Calculated properties

| formula | case | functional | remark | result |
|---|---|---|---|---|
| the aqueous cleavage of the Si-N bond of Si(NH2)3-NHSiF3 (a cluster model of silicon nitride) by water (helped by H3PO4) | 3 further explicit waters, etchant at 1 mol/L, associative path | LC-ωPBE-D3(BJ)/SMD//B3LYP-D4 | this method missed its lab check | Gibbs free energy of the fifth intermediate (adduct) relative to the separated reactants at 25 °C -14.6 kJ/mol; relative free energy of TS6 (Si-N scission, 25 °C, isolated reactants = 0) 1.5 kJ/mol; product-complex free energy at 25 °C, referenced to the free reactants -93.3 kJ/mol |
| aqueous cleavage of the Si-N bond of Si(NHSiH3)2F-NHSiH3 (a cluster model of silicon nitride) by water (helped by NH4⁺) | 3 extra explicit H2O, [etchant] = 1 M, associative pathway | PBE0-D3(BJ)/SMD//B3LYP-D4 | this method missed its lab check | Gibbs free energy of the fifth intermediate (adduct) relative to the separated reactants at 25 °C 20.6 kJ/mol; fourth transition-state free energy with respect to infinitely separated reactants (silicon–nitrogen bond cleavage, 25 °C) 25.1 kJ/mol; product-complex free energy at 25 °C, referenced to the free reactants -10.2 kJ/mol |
| Ge–Ge oxidation in GeF3–GeH3 (Ge cluster model) by HO2⁻(aq) | 3 extra explicit H2O, [etchant] = 1 M, multistep oxidation pathway | LC-ωPBE-D3(BJ)/SMD//B3LYP-D4 | this method missed its lab check | Gibbs free energy of the fifth intermediate (adduct) relative to the separated reactants at 25 °C 13.2 kJ/mol; Gibbs energy of the sixth transition state relative to the separated reactants (Ge-O forms, Ge-Ge breaks and Ge-O breaks, 25 °C) 32.9 kJ/mol; Gibbs energy of the sixth intermediate relative to the separated reactants (with the bond broken and nothing in its place, 25 °C) -39.6 kJ/mol; Gibbs energy of the seventh transition state relative to the separated reactants (Ge-O forms, O-O breaks and H transfer, 25 °C) 67.5 kJ/mol; product-complex free energy at 25 °C, referenced to the free reactants -432.9 kJ/mol |